Relaxed structures from a DFT study of these cases:
- C on O's site with added F near the interface of amorphous SiO2 on amorphous InGaZnO4
- C on O's site near the interface of amorphous SiO2 on amorphous InGaZnO4

They can include metastable forms and reference structures, such as a clean host or a free molecule. Learned potentials proposed many of the starting structures, and made any amorphous part.

A periodic cell (CGa20In20O149Si35Zn20, charge +4), relaxed in r2SCAN:
245
Lattice="11 0 0 0 11 0 0 0 26.3236" pbc="T T T"
Si 9.365 10.047 0.067
O 4.745 10.232 0.133
O 7.68 9.957 0.24
Zn 8.965 2.061 0.317
O 9.901 0.495 0.379
O 6.79 1.885 0.434
Zn 0.523 5.783 0.429
O 1.586 7.465 0.494
O 4.707 3.706 0.598
Ga 6.299 0.135 0.679
O 2.171 2.468 0.702
O 2.11 10.363 0.814
O 9.629 6.022 0.913
In 5.451 5.758 0.956
O 10.08 9.028 1.139
O 6.631 7.469 1.152
In 8.662 7.57 1.725
O 9.185 3.304 1.81
Ga 0.913 8.743 1.803
Zn 3.035 3.848 1.901
O 1.141 4.761 2.099
In 1.894 0.983 2.157
Zn 4.579 9.403 2.531
O 6.018 10.839 2.465
Ga 10.747 3.632 2.662
O 4.248 5.399 2.698
Zn 7.835 2.568 2.844
O 2.73 8.434 2.781
O 0.005 7.541 3.122
O 0.719 10.296 3.106
O 0.493 2.082 3.272
O 6.05 2.86 3.281
O 8.162 8.632 3.437
O 3.486 10.904 3.398
O 3.205 2.547 3.452
O 6.988 5.563 3.583
Zn 7.599 10.437 3.587
Zn 0.845 5.923 3.721
Zn 3.601 6.973 3.735
Ga 5.486 4.514 3.815
O 8.58 1.104 3.92
In 5.012 1.219 3.957
Ga 2.22 9.747 4.058
O 5.102 8.248 4.183
O 10.368 4.518 4.332
Zn 6.827 7.407 4.373
In 10.617 0.657 4.518
In 9.842 8.175 4.738
O 2.297 6.196 5.018
In 8.417 5.001 5.069
O 6.414 0.028 5.155
Ga 2.569 2.243 5.168
O 1.591 0.721 5.477
O 4.808 4.669 5.529
O 8.324 6.981 5.594
O 9.759 10.042 5.568
O 1.918 9.061 5.656
Zn 5.441 9.451 5.713
O 7.274 3.42 5.831
In 7.85 1.388 5.993
O 4.278 1.881 5.954
Zn 10.842 3.578 6.073
O 9.936 1.827 6.337
O 1.822 3.588 6.279
Ga 3.156 5.072 6.309
O 10.924 7.143 6.261
Ga 1.681 7.514 6.552
Ga 5.617 3.479 6.826
O 9.425 4.722 7.05
O 6.223 8.269 7.098
O 4.1 10.034 7.063
In 1.986 10.531 7.215
O 3.123 6.655 7.412
Zn 9.875 10.283 7.408
O 6.269 1.726 7.534
Ga 4.66 0.735 7.591
Ga 9.995 6.431 7.661
O 3.842 4.012 7.818
Zn 4.506 8.012 7.839
O 8.067 10.546 8.062
O 1.554 8.661 8.264
Ga 7.437 8.796 8.309
O 0.283 0.033 8.38
O 2.928 1.184 8.363
Zn 10.355 1.733 8.404
Ga 2.416 2.974 8.393
Ga 8.174 4.04 8.354
O 6.373 4.396 8.36
O 8.85 7.569 8.61
O 0.548 6.02 8.689
O 8.541 2.298 8.827
O 0.638 3.13 8.899
Ga 7.214 0.927 9.124
O 5.421 0.244 9.303
Zn 4.716 4.482 9.538
In 2.222 7.085 9.511
O 9.154 5.092 9.591
Ga 10.935 4.621 9.732
O 4.342 7.825 9.769
Zn 0.902 9.679 9.969
O 3.242 3.091 10.237
O 7.075 8.762 10.158
Ga 8.346 6.796 10.301
In 4.997 9.681 10.539
O 3.326 5.643 10.586
In 2.994 1.122 10.744
O 2.743 10.101 10.736
O 10.473 10.559 10.927
O 7.598 0.661 10.953
O 5.869 5.376 11.084
C 7.158 5.469 11.228
O 1.354 8.041 11.212
In 8.588 9.79 11.349
O 0.565 5.005 11.404
Ga 4.563 6.713 11.494
O 9.911 2.508 11.598
Zn 2.392 4.212 11.59
O 9.247 7.653 11.65
O 7.78 4.595 11.856
O 4.491 0.43 12.04
Ga 10.805 0.951 12.101
In 7.929 2.397 12.09
O 1.532 1.647 12.228
O 4.745 8.44 12.278
In 0.148 6.945 12.486
O 5.975 2.581 12.755
Zn 10.656 3.9 12.752
In 2.625 9.044 12.8
O 4.319 5.686 13.177
O 7.576 9.498 13.178
Si 5.128 1.249 13.263
O 9.894 10.992 13.489
O 2.205 4.281 13.566
O 2.061 7.013 13.607
O 10.091 5.528 13.677
Zn 8.525 7.851 13.708
Ga 5.754 9.15 13.812
O 10.418 8.38 13.901
O 1.351 10.255 13.871
Si 2.895 5.709 14.029
O 5.957 0.15 14.088
O 4.066 2.137 14.167
O 8.285 2.057 14.201
O 10.872 2.651 14.238
In 5.195 3.965 14.233
Zn 7.92 0.128 14.324
In 1.928 2.139 14.277
Si 10.838 9.889 14.299
O 6.54 7.528 14.365
O 4.02 9.256 14.608
Si 9.524 2.551 15.152
O 6.541 4.972 15.235
Si 9.754 5.47 15.27
O 8.585 6.603 15.483
O 3.436 5.549 15.553
Si 6.92 6.482 15.558
O 9.17 4.031 15.681
O 10.417 10.066 15.858
O 0.084 5.753 16.119
O 1.915 1.957 16.244
Si 3.992 9.57 16.226
O 9.76 1.557 16.39
O 5.426 10.271 16.503
O 7.924 10.773 16.461
O 2.755 10.481 16.665
Si 9.537 0.015 16.815
O 4.412 3.625 16.884
O 6.449 7.037 16.977
Si 3.523 4.986 17.097
O 4.059 8.204 17.066
Si 6.523 0.091 17.323
O 6.212 1.684 17.284
Si 2.4 0.924 17.355
O 2.022 4.768 17.624
Si 0.561 5.49 17.648
Si 4.941 2.477 17.944
Si 5.148 7.337 17.901
O 3.745 1.422 18.135
O 4.353 5.934 18.103
O 0.668 6.963 18.294
O 9.843 10.733 18.348
O 10.505 4.56 18.435
O 1.254 0.744 18.462
O 6.621 10.553 18.83
Si 10.848 0.678 19.235
O 5.759 8.062 19.216
O 10.047 2.078 19.314
O 5.388 3.172 19.324
O 2.674 8.108 19.603
Si 10.318 3.605 19.735
Si 1.232 7.382 19.741
Si 5.933 9.546 19.907
O 4.412 9.957 20.288
O 3.161 3.975 20.418
O 0.237 8.417 20.48
O 0.679 3.551 20.583
Si 4.747 3.862 20.643
O 1.433 6.043 20.61
O 0.116 0.048 20.68
O 9.105 4.167 20.667
O 5.281 5.38 20.849
Si 3.382 8.854 20.865
Si 1.814 4.554 21.078
O 6.758 9.623 21.279
Si 0.639 9.703 21.397
O 2.236 9.648 21.677
O 4.099 7.69 21.759
O 5.047 2.988 21.967
Si 5.026 6.403 22.078
Si 8.857 3.945 22.249
O 7.608 2.974 22.513
O 6.487 6.927 22.474
O 1.942 4.619 22.685
O 6.14 0.784 22.794
O 8.925 7.963 22.813
O 10.934 9.647 22.829
Si 6.818 10.315 22.764
O 10.252 3.417 22.88
Si 6.17 2.379 22.952
O 8.41 10.541 23.048
O 8.549 5.346 23.069
Si 7.877 6.831 23.237
O 4.375 5.534 23.311
Si 9.472 9.38 23.398
Si 2.942 5.001 23.88
O 6.135 9.399 23.891
O 5.824 2.801 24.5
Si 10.634 3.401 24.451
O 2.372 6.277 24.729
O 0.778 2.3 24.762
O 3.022 3.646 24.793
O 7.627 6.897 24.855
O 9.648 9.307 24.995
O 3.021 0.864 25.139
O 9.152 3.127 25.12
O 10.947 4.866 25.11
O 2.877 9.032 25.056
Si 2.275 2.319 25.396
In 8.755 5.194 25.579
In 6.205 8.384 25.611
Si 2.792 7.519 25.683
Si 3.163 10.413 25.886
Si 5.991 3.184 26.059
O 4.336 7.215 26.181
O 6.915 4.523 26.287

A periodic cell (CGa20In20O149Si35Zn20, charge +3, net moment 1 μB), relaxed in r2SCAN:
245
Lattice="11 0 0 0 11 0 0 0 26.3236" pbc="T T T"
Si 9.325 10.068 0.14
O 4.745 10.26 0.111
O 7.634 9.945 0.244
O 6.743 1.879 0.374
O 9.791 0.526 0.518
Zn 8.874 2.129 0.494
O 1.569 7.463 0.498
O 4.669 3.715 0.556
Zn 0.45 5.794 0.568
Ga 6.287 0.15 0.725
O 2.171 2.492 0.732
O 2.088 10.388 0.806
In 5.402 5.771 0.874
O 9.537 6.016 0.986
O 6.584 7.478 1.165
O 10.018 9.012 1.196
In 8.578 7.574 1.825
Zn 3.043 3.854 1.948
Ga 0.948 8.722 1.851
O 9.125 3.213 2.098
In 1.899 0.982 2.172
O 1.103 4.722 2.181
O 6.057 10.827 2.51
Zn 4.62 9.393 2.633
O 4.331 5.399 2.675
Ga 10.742 3.593 2.823
O 2.758 8.454 2.814
O 0.065 7.453 3.071
O 0.752 10.241 3.137
O 6.064 2.853 3.216
Zn 7.899 2.409 3.268
O 3.506 10.947 3.337
O 0.526 2.031 3.388
O 3.197 2.568 3.478
Zn 3.712 6.998 3.723
O 8.18 8.532 3.652
Ga 5.575 4.522 3.787
Zn 0.889 5.878 3.844
Zn 7.428 10.283 3.821
O 7.035 5.646 3.902
In 5.033 1.228 4.003
Ga 2.267 9.812 4.13
O 8.565 0.847 4.198
O 5.166 8.262 4.245
O 10.404 4.476 4.495
In 10.643 0.585 4.612
In 9.997 8.11 4.712
Zn 6.866 7.428 4.821
O 2.455 6.14 4.967
Ga 2.542 2.175 5.161
In 8.446 4.91 5.272
O 6.229 10.944 5.296
O 1.716 0.55 5.455
O 4.814 4.615 5.48
O 7.286 3.209 5.714
O 2.696 9.014 5.698
O 10.521 9.799 5.683
O 4.238 1.855 5.945
O 8.657 6.924 5.858
Zn 5.059 9.37 5.923
O 0.239 7.01 6.108
In 7.835 1.211 6.31
O 1.839 3.526 6.324
Zn 10.811 3.525 6.281
Ga 3.166 4.947 6.267
O 10.024 1.728 6.391
Ga 1.959 7.515 6.495
Ga 5.681 3.549 6.768
O 6.22 7.986 6.898
O 9.417 4.685 7.25
In 2.072 10.453 7.277
O 3.235 6.432 7.429
Ga 10.023 6.5 7.407
Zn 9.999 10.129 7.448
O 8.138 10.414 7.518
O 4.304 10.138 7.591
Ga 4.535 0.969 7.671
O 6.146 1.885 7.671
O 3.958 3.893 7.872
O 6.462 4.94 7.902
Zn 5.238 6.636 7.927
Ga 7.472 8.768 7.984
O 1.635 8.563 8.137
O 2.761 1.252 8.294
Zn 10.312 1.655 8.444
Ga 2.332 3.039 8.37
O 0.341 10.967 8.447
O 8.905 7.603 8.518
O 8.462 2.27 8.633
Ga 7.994 4.089 8.631
O 0.449 6.101 8.701
O 0.521 3.191 8.825
In 2.328 7.009 9.422
Ga 6.793 1.594 9.497
O 4.543 7.587 9.564
O 5.066 0.72 9.673
Zn 4.768 4.098 9.745
Ga 10.852 4.686 9.694
O 6.976 9.036 9.775
In 4.831 9.622 9.814
O 9.01 5.057 9.895
Zn 0.832 9.696 9.984
O 3.059 3.109 10.22
O 6.567 3.393 10.151
Ga 8.465 6.833 10.17
O 2.766 10.108 10.536
O 3.569 5.584 10.6
In 3.011 1.133 10.712
O 10.312 10.648 10.842
O 7.516 0.833 11.028
O 1.379 8.076 11.052
In 8.387 9.915 11.112
O 0.593 5.081 11.341
C 6.765 6.097 11.376
Ga 4.742 6.819 11.442
O 9.679 2.723 11.564
Zn 2.414 4.301 11.597
O 9.185 7.742 11.556
Ga 10.564 1.12 11.945
In 7.64 2.701 12.03
O 4.76 8.649 12.026
O 1.332 1.708 12.069
O 7.138 5.299 12.156
In 0.193 7.051 12.402
O 3.85 0.522 12.522
Zn 10.723 3.964 12.7
In 2.742 9.284 12.673
O 5.682 2.671 12.843
O 7.575 9.601 13.013
O 4.425 5.905 13.155
Si 4.9 1.326 13.438
O 9.876 0.157 13.45
O 2.354 4.433 13.52
O 2.095 7.195 13.504
O 10.133 5.636 13.597
Zn 8.531 8 13.608
Ga 5.74 9.257 13.597
O 10.438 8.526 13.757
O 1.353 10.422 13.823
Si 2.964 5.907 13.923
O 5.933 0.208 13.958
Zn 7.89 0.276 14.103
O 8.211 2.216 14.085
In 1.823 1.764 14.153
O 10.865 2.731 14.17
Si 10.816 10.03 14.204
O 6.539 7.68 14.264
In 4.961 4.029 14.437
O 3.971 2.147 14.522
O 4.035 9.294 14.517
Si 9.483 2.655 15.033
O 6.496 5.084 15.108
Si 9.736 5.575 15.178
O 8.558 6.707 15.343
Si 6.885 6.591 15.427
O 3.445 5.728 15.497
O 9.145 4.138 15.571
O 10.378 10.16 15.765
O 1.686 1.888 16.144
O 0.012 5.86 16.106
Si 3.987 9.635 16.125
O 9.667 1.655 16.279
O 5.378 10.394 16.426
O 7.872 10.856 16.392
O 2.728 10.52 16.568
Si 9.48 0.112 16.712
O 4.385 3.775 16.81
O 6.435 7.12 16.872
Si 3.488 5.145 17.037
O 4.06 8.297 17.008
Si 6.484 0.19 17.248
O 6.16 1.788 17.204
Si 2.32 0.95 17.262
O 1.994 4.88 17.553
Si 0.511 5.561 17.616
Si 4.88 2.573 17.848
Si 5.161 7.433 17.823
O 3.66 1.545 17.983
O 4.339 6.047 18.064
O 9.811 10.814 18.242
O 0.612 7.02 18.293
O 10.503 4.601 18.436
O 1.258 0.736 18.454
O 6.554 10.667 18.77
O 5.778 8.152 19.139
Si 10.823 0.7 19.175
O 5.322 3.24 19.244
O 10.049 2.116 19.274
O 2.636 8.14 19.588
Si 10.312 3.633 19.731
Si 1.198 7.409 19.737
Si 5.911 9.63 19.851
O 4.381 9.997 20.248
O 3.135 4.002 20.406
O 0.203 8.42 20.505
O 0.045 0.044 20.62
O 0.661 3.561 20.597
Si 4.726 3.906 20.598
O 1.409 6.057 20.582
O 9.117 4.182 20.697
O 5.248 5.427 20.811
Si 3.355 8.896 20.837
Si 1.792 4.577 21.072
O 6.74 9.7 21.225
Si 0.599 9.735 21.382
O 2.203 9.695 21.642
O 4.089 7.737 21.729
O 5.071 3.016 21.898
Si 5.007 6.441 22.052
Si 8.858 3.977 22.283
O 6.481 6.945 22.442
O 7.609 3.002 22.532
O 1.918 4.65 22.674
Si 6.798 10.345 22.737
O 6.117 0.815 22.782
O 10.909 9.704 22.822
Si 6.156 2.412 22.931
O 8.912 8.007 22.873
O 10.224 3.451 22.968
O 8.386 10.576 23.037
O 8.536 5.388 23.085
O 4.35 5.563 23.277
Si 7.848 6.871 23.251
Si 9.459 9.44 23.431
O 6.129 9.395 23.843
Si 2.916 5.039 23.867
O 5.776 2.851 24.46
Si 10.607 3.428 24.545
O 2.345 6.33 24.683
O 0.76 2.329 24.818
O 2.986 3.69 24.791
O 7.568 6.924 24.862
O 9.663 9.421 25.026
O 2.848 9.068 25.058
O 3.015 0.904 25.152
O 10.924 4.905 25.184
O 9.15 3.146 25.253
Si 2.268 2.357 25.426
In 8.724 5.242 25.598
In 6.172 8.446 25.62
Si 2.755 7.548 25.668
Si 3.153 10.445 25.895
Si 5.959 3.187 26.033
O 4.309 7.242 26.138
O 6.886 4.527 26.267

A periodic cell (CGa20In20O149Si35Zn20, charge +3, net moment 1 μB), relaxed in r2SCAN:
245
Lattice="11 0 0 0 11 0 0 0 26.3236" pbc="T T T"
Si 9.331 10.048 0.13
O 4.731 10.234 0.126
O 7.639 9.932 0.253
O 6.767 1.859 0.361
Zn 8.892 2.098 0.449
O 9.822 0.506 0.475
O 1.596 7.441 0.463
O 4.687 3.67 0.559
Zn 0.463 5.792 0.556
Ga 6.284 0.136 0.708
O 2.174 2.459 0.737
In 5.404 5.743 0.85
O 2.054 10.347 0.783
O 9.547 6.002 0.975
O 6.578 7.456 1.136
O 10.034 9 1.181
In 8.569 7.568 1.78
Ga 0.982 8.716 1.805
Zn 3.039 3.838 1.945
O 9.139 3.223 2.028
O 1.131 4.712 2.148
In 1.843 0.948 2.153
O 6.043 10.862 2.495
O 4.319 5.395 2.639
Zn 4.624 9.418 2.6
Ga 10.763 3.583 2.76
O 2.787 8.463 2.787
O 0.12 7.431 3.003
Zn 7.913 2.381 3.169
O 0.74 10.204 3.157
O 6.093 2.867 3.251
O 3.478 10.982 3.294
O 0.491 2.005 3.354
O 3.205 2.615 3.518
O 8.2 8.57 3.585
Zn 3.767 7.012 3.688
Ga 5.546 4.535 3.773
O 6.992 5.69 3.829
Zn 0.937 5.88 3.828
Zn 7.415 10.299 3.787
In 5.004 1.256 3.988
Ga 2.288 9.807 4.101
O 8.567 0.857 4.157
O 5.19 8.298 4.214
O 10.433 4.483 4.412
In 10.059 8.196 4.584
In 10.635 0.602 4.669
Zn 6.893 7.486 4.787
O 2.52 6.164 4.947
In 8.466 4.932 5.078
Ga 2.551 2.207 5.191
O 6.208 10.965 5.268
O 1.698 0.597 5.467
O 4.803 4.625 5.471
O 8.711 6.952 5.709
O 2.791 9.08 5.685
O 10.513 9.804 5.712
O 7.333 3.272 5.785
Zn 5.023 9.416 5.92
O 4.248 1.872 5.972
O 0.328 7.035 5.989
In 7.79 1.213 6.236
Zn 10.79 3.545 6.206
O 1.78 3.549 6.34
Ga 3.157 4.968 6.281
O 9.952 1.803 6.394
Ga 2.036 7.56 6.442
Ga 5.687 3.587 6.758
O 6.244 8.075 6.881
O 9.458 4.802 7.073
Ga 10.023 6.622 7.198
In 2.046 10.511 7.282
O 3.188 6.441 7.479
Zn 10.011 9.793 7.541
O 8.206 10.581 7.523
O 4.317 10.216 7.645
Ga 4.516 1.061 7.739
O 6.147 1.981 7.746
O 3.848 3.883 7.817
O 6.441 4.998 7.853
Zn 5.29 6.722 7.944
Ga 7.41 8.978 7.976
O 1.641 8.595 8.056
O 2.713 1.29 8.319
Ga 8.118 4.31 8.303
O 9.045 7.972 8.296
Zn 10.171 1.572 8.382
Ga 2.152 3.04 8.366
O 0.27 10.928 8.425
O 8.413 2.56 8.86
O 0.337 3.177 8.867
O 0.062 6.406 8.882
In 2.091 7.09 9.425
Ga 6.748 1.803 9.59
Zn 4.337 4.462 9.573
O 4.672 7.568 9.606
O 5.045 0.873 9.745
O 6.902 9.381 9.708
O 8.888 5.141 9.821
Ga 9.522 6.927 9.84
In 4.777 9.663 9.791
Zn 0.813 9.899 10.072
O 2.874 3.198 10.205
Ga 10.431 4.108 10.195
O 6.02 3.733 10.286
O 2.777 10.197 10.548
O 3.278 5.774 10.625
In 3.098 1.231 10.781
O 10.261 10.893 10.825
In 8.32 10.176 11.005
O 7.524 1.173 11.143
O 1.308 8.229 11.106
C 6.648 4.455 11.184
O 0.432 5.163 11.365
O 6.335 5.652 11.373
Ga 4.702 6.783 11.419
O 9.299 7.778 11.408
O 9.884 2.922 11.629
Zn 2.255 4.378 11.572
Ga 10.639 1.228 12.044
O 4.742 8.584 12.061
O 1.421 1.708 12.184
In 7.8 2.942 12.303
In 0.177 7.115 12.473
O 3.913 0.485 12.572
In 2.751 9.296 12.669
O 7.52 9.686 12.858
O 5.719 2.637 13.003
Zn 0.057 4.135 13.088
O 4.31 5.802 13.129
Zn 8.458 8.009 13.283
O 9.866 0.184 13.464
Si 4.917 1.303 13.539
O 2.082 4.533 13.513
O 2.069 7.247 13.558
Ga 5.744 9.249 13.579
O 10.059 5.713 13.698
O 10.309 8.548 13.773
Si 2.882 5.909 13.936
O 1.319 10.381 13.856
O 5.936 0.177 14.095
Zn 7.884 0.274 14.073
O 8.258 2.207 14.204
O 10.881 2.634 14.245
O 6.691 7.695 14.176
Si 10.763 10.025 14.225
In 1.841 1.6 14.277
In 4.978 4.027 14.488
O 4.056 9.265 14.54
O 3.925 2.127 14.577
O 6.553 5.123 14.999
Si 9.528 2.639 15.157
Si 9.713 5.621 15.295
Si 6.926 6.621 15.404
O 3.414 5.646 15.487
O 8.556 6.7 15.601
O 9.209 4.132 15.653
O 10.383 10.174 15.793
O 0.061 5.858 16.139
Si 3.967 9.628 16.14
O 1.664 1.943 16.247
O 9.67 1.639 16.4
O 7.877 10.823 16.439
O 5.381 10.299 16.523
O 2.746 10.602 16.506
O 6.264 7.185 16.745
Si 9.475 0.079 16.773
O 4.42 3.764 16.823
Si 3.482 5.11 17.049
O 3.903 8.303 17.048
O 6.149 1.748 17.194
Si 6.488 0.153 17.28
Si 2.324 0.968 17.319
O 2.003 4.829 17.587
Si 0.531 5.534 17.652
Si 5.07 7.458 17.795
Si 4.902 2.556 17.867
O 3.664 1.555 18.042
O 4.313 6.042 18.06
O 0.636 6.984 18.343
O 9.829 10.751 18.293
O 10.509 4.565 18.443
O 1.284 0.663 18.506
O 6.571 10.684 18.819
O 5.752 8.163 19.088
Si 10.838 0.65 19.216
O 5.371 3.237 19.246
O 10.07 2.07 19.289
O 2.656 8.113 19.634
Si 10.328 3.592 19.734
Si 1.221 7.378 19.785
Si 5.912 9.613 19.855
O 4.39 9.983 20.277
O 3.161 3.974 20.383
O 0.687 3.525 20.583
Si 4.751 3.893 20.595
O 1.434 6.025 20.627
O 0.227 8.391 20.55
O 0.056 0.015 20.669
O 9.13 4.144 20.691
O 5.257 5.418 20.811
Si 3.374 8.878 20.876
Si 1.82 4.531 21.072
O 6.75 9.636 21.226
Si 0.622 9.707 21.425
O 2.225 9.677 21.683
O 4.112 7.721 21.764
O 5.089 3 21.891
Si 5.025 6.417 22.067
Si 8.875 3.947 22.278
O 7.626 2.975 22.534
O 6.498 6.917 22.453
O 6.135 0.787 22.739
O 1.956 4.564 22.673
Si 6.814 10.316 22.722
O 8.93 7.98 22.847
Si 6.171 2.38 22.918
O 10.25 3.428 22.95
O 10.934 9.674 22.864
O 8.404 10.549 23.013
O 8.558 5.361 23.072
Si 7.875 6.843 23.244
O 4.373 5.522 23.281
Si 9.465 9.408 23.427
O 6.14 9.392 23.846
Si 2.935 5.002 23.864
O 5.778 2.798 24.449
Si 10.626 3.411 24.529
O 2.346 6.313 24.633
O 0.775 2.31 24.811
O 3.001 3.673 24.816
O 7.604 6.907 24.855
O 2.861 9.048 25.033
O 9.632 9.373 25.022
O 3.017 0.878 25.155
O 9.161 3.126 25.219
O 10.938 4.885 25.174
Si 2.277 2.334 25.431
In 8.739 5.214 25.595
Si 2.77 7.52 25.625
In 6.183 8.417 25.602
Si 3.146 10.415 25.888
Si 5.968 3.158 26.017
O 4.324 7.204 26.082
O 6.884 4.508 26.224

A periodic cell (CGa20In20O149Si35Zn20, charge +2), relaxed in r2SCAN:
245
Lattice="11 0 0 0 11 0 0 0 26.3236" pbc="T T T"
O 6.88 4.548 0.016
Si 9.331 10.068 0.091
O 4.722 10.289 0.128
O 7.636 9.968 0.198
O 9.811 0.53 0.428
O 6.747 1.906 0.451
Zn 8.909 2.128 0.463
Zn 0.461 5.807 0.529
O 1.558 7.484 0.513
O 4.652 3.74 0.6
Ga 6.285 0.158 0.711
O 2.139 2.502 0.729
O 2.067 10.398 0.834
In 5.402 5.799 0.94
O 9.557 6.053 0.961
O 6.601 7.5 1.175
O 10.019 9.044 1.177
In 8.608 7.587 1.841
Ga 0.93 8.753 1.855
O 9.159 3.307 1.996
Zn 3.036 3.871 1.952
In 1.909 1.007 2.195
O 1.133 4.775 2.159
O 6.061 10.838 2.494
Zn 4.637 9.402 2.646
O 4.322 5.425 2.722
Ga 10.766 3.643 2.778
O 2.758 8.465 2.818
Zn 7.886 2.511 3.107
O 0.024 7.504 3.079
O 0.725 10.243 3.189
O 0.48 2.049 3.315
O 6.059 2.902 3.256
O 3.519 10.947 3.349
O 3.186 2.546 3.447
O 8.175 8.585 3.614
Ga 5.576 4.569 3.842
O 7.04 5.69 3.847
Zn 0.895 5.947 3.836
Zn 3.704 7.022 3.766
Zn 7.503 10.359 3.759
In 5.048 1.24 3.994
O 8.567 0.987 4.077
Ga 2.273 9.818 4.119
O 5.163 8.286 4.27
O 10.431 4.548 4.434
In 10.639 0.677 4.642
In 9.996 8.253 4.72
Zn 6.895 7.473 4.804
O 2.437 6.193 4.996
Ga 2.578 2.214 5.176
In 8.496 4.979 5.202
O 6.303 10.971 5.255
O 1.685 0.612 5.452
O 4.828 4.678 5.535
O 2.601 9.079 5.719
O 10.023 10.015 5.72
O 7.314 3.345 5.77
O 8.659 6.97 5.792
O 4.282 1.886 5.927
Zn 5.131 9.403 5.922
O 0.241 7.204 6.114
In 7.872 1.291 6.157
O 1.851 3.599 6.196
O 9.997 1.911 6.337
Zn 10.885 3.656 6.255
Ga 3.152 4.979 6.307
Ga 1.979 7.564 6.538
Ga 5.671 3.559 6.801
O 6.292 8.008 6.906
O 9.465 4.835 7.214
In 2.085 10.541 7.288
O 3.257 6.492 7.432
Ga 10.032 6.697 7.433
O 4.317 10.133 7.52
O 6.205 1.91 7.625
Zn 10.015 9.933 7.64
Ga 4.617 0.948 7.692
O 7.958 10.721 7.761
O 3.918 3.93 7.902
Zn 5.276 6.721 7.99
Ga 7.519 8.833 7.999
O 6.391 4.863 8.084
O 9.261 8.215 8.226
O 1.694 8.673 8.238
O 2.864 1.245 8.28
O 0.322 0.053 8.422
Zn 10.343 1.728 8.356
Ga 8.102 4.177 8.494
Ga 2.441 2.977 8.574
O 0.504 6.185 8.643
O 8.494 2.381 8.699
O 0.618 3.25 8.776
Ga 7.192 0.939 9.071
In 2.341 7.028 9.447
O 5.305 0.591 9.559
Ga 10.921 4.755 9.601
O 4.48 7.569 9.594
Zn 4.859 4.265 9.732
O 6.943 8.93 9.735
O 9.097 5.103 9.773
In 4.869 9.562 9.845
Zn 1.064 9.733 10.018
O 3.274 3.039 10.314
O 3.441 5.573 10.607
O 7.874 0.46 10.698
O 6.651 3.801 10.69
O 2.963 10.213 10.756
O 10.459 10.299 10.927
In 8.528 9.458 11.032
In 3.475 1.17 11.108
O 6.303 5.994 11.148
O 1.511 8.053 11.17
O 0.553 4.999 11.322
Ga 8.446 5.765 11.389
O 9.688 2.47 11.499
Ga 4.645 6.747 11.505
Zn 2.393 4.227 11.595
C 6.794 4.769 11.712
O 9.169 7.383 11.695
In 7.64 2.185 11.796
Ga 10.635 0.892 11.87
O 1.328 1.673 11.976
O 5.566 1.801 12.092
O 4.737 8.547 12.106
In 0.256 6.942 12.457
Zn 10.659 3.773 12.59
In 2.71 9.072 12.825
O 7.59 9.441 12.912
O 3.545 0.813 13.244
O 4.377 5.797 13.18
O 9.876 0.04 13.44
O 2.324 4.179 13.523
Si 5.073 1.316 13.578
O 10.08 5.479 13.57
O 2.073 6.917 13.571
Ga 5.746 9.12 13.636
In 5.872 4.277 13.74
Zn 8.549 7.92 13.705
O 10.439 8.396 13.794
O 1.327 10.267 13.822
Zn 7.907 0.079 14.034
In 1.847 1.896 14.04
O 8.131 2.066 13.952
Si 2.966 5.628 14.024
O 5.943 10.999 13.977
O 10.805 2.646 14.149
Si 10.808 9.915 14.212
O 6.63 7.671 14.428
O 5.087 2.573 14.552
O 4.029 9.115 14.593
Si 9.386 2.524 14.933
Si 9.717 5.41 15.17
O 8.63 6.613 15.447
O 8.999 4.003 15.47
O 6.362 5.189 15.455
O 3.343 5.604 15.586
Si 6.959 6.629 15.648
O 10.327 10.046 15.765
O 2.092 1.924 16.002
O 0.032 5.595 16.071
O 9.593 1.542 16.194
Si 3.968 9.558 16.177
O 5.294 10.435 16.428
O 7.824 10.725 16.412
O 2.665 10.407 16.586
Si 9.424 0.013 16.689
O 4.33 3.627 17.048
Si 3.528 5.01 17.087
O 6.574 7.261 17.07
O 4.122 8.281 17.134
Si 2.403 0.911 17.192
Si 6.456 0.097 17.29
O 6.223 1.693 17.392
Si 0.53 5.458 17.61
O 2.021 4.836 17.678
Si 5.197 7.372 17.931
Si 4.89 2.443 17.974
O 3.711 1.335 18.071
O 4.416 5.967 18.059
O 1.159 0.875 18.22
O 0.551 6.958 18.228
O 9.786 10.782 18.226
O 10.486 4.543 18.447
O 6.53 10.461 18.772
Si 10.822 0.708 19.083
O 9.998 2.08 19.294
O 5.713 8.009 19.338
O 5.304 3.04 19.427
O 2.576 8.077 19.566
Si 10.28 3.595 19.744
Si 1.123 7.365 19.676
Si 5.862 9.536 19.918
O 4.33 9.923 20.294
O 3.1 4.011 20.45
O 0.132 8.402 20.426
O 0.182 0.036 20.494
O 0.621 3.527 20.631
O 1.301 6.031 20.562
Si 4.68 3.827 20.679
O 9.068 4.15 20.69
Si 3.299 8.801 20.83
O 5.268 5.33 20.869
Si 1.738 4.574 21.081
Si 0.568 9.702 21.305
O 6.69 9.703 21.287
O 4.011 7.633 21.724
O 2.146 9.573 21.658
O 4.94 2.995 22.044
Si 4.983 6.385 22.062
Si 8.796 3.961 22.271
O 7.529 3.007 22.532
O 6.435 6.951 22.453
O 1.875 4.692 22.687
O 10.813 9.748 22.713
Si 6.728 10.341 22.792
O 6.06 0.812 22.865
O 8.867 8.003 22.853
Si 6.096 2.409 22.998
O 10.167 3.434 22.952
O 8.495 5.38 23.065
O 8.312 10.57 23.112
Si 7.813 6.86 23.24
O 4.337 5.541 23.319
Si 9.415 9.436 23.406
Si 2.89 5.037 23.881
O 6.041 9.381 23.877
O 5.782 2.853 24.54
Si 10.57 3.435 24.521
O 2.337 6.323 24.724
O 0.72 2.337 24.81
O 2.956 3.681 24.793
O 7.55 6.915 24.856
O 9.687 9.386 24.995
O 2.836 9.072 25.084
O 2.969 0.901 25.158
O 9.108 3.165 25.229
O 10.896 4.91 25.16
Si 2.226 2.356 25.428
In 8.704 5.251 25.612
In 6.164 8.433 25.637
Si 2.751 7.553 25.694
Si 3.131 10.453 25.915
Si 5.955 3.209 26.102
O 4.301 7.251 26.178
